First-principles data

- gaseous AlH3(NMe3)⁺, doublet, cation of: trihydrido(trimethylamine)aluminium: ωB97X-D3(BJ) max. bond angle H-Al-N 115 degrees